Calculated properties

When RhLiSi2 [P21/m, No. 11] (on the lattice of MgRhSi2) is calculated with PBEsol, the density of states within about 0.2 eV of the Fermi energy is 0.314 states/eV per atom. We ran HSE06 on Zr2LaCd3 [P4/mmm, No. 123] and found that its density of states within about 0.2 eV of the Fermi energy is 0.835 states/eV per atom. When Ta2CrRu [Fm-3m] is calculated with TM, the density of states within about 0.2 eV of the Fermi energy is 0.274 states/eV per atom and the mean Fermi speed is 4.684 10⁵ m/s. We ran HISS on Cu2Pt3 [R-3m, No. 166] (at 10 GPa) and found that its density of states within about 0.2 eV of the Fermi energy is 0.414 states/eV per atom.